Calculations on Be4ZnSe5 (space group I-4m2) with HSE06 hybrid DFT yield an enthalpy of formation of -0.91 eV/atom.